Simulation summary

With LDA, we obtain for the (110) surface of Ca4Mg5Sc [P4/mmm] (10.7 Å film) a near-Fermi-level density of states (DOS, window half-width ≈ 0.2 eV) of 0.989 states/eV per atom.